DFT results

Task: estimate the r²SCAN+D3(BJ) result for a sheet of Ga2Se5 (C2/m) (1 layer).
Answer: E_vac − E_CBM 3.89 eV

Task: estimate the DFT-r2SCAN result for a neutral Co_Zr center in cubic ZrCo2Zn (Fm-3m) (32-atom host supercell).
Answer: average DOS within approximately ±0.4 eV of the Fermi level 0.541 states/eV per atom, DOS spin polarization near EF 9.09 % and maximum local spin moment 2.123 μ_B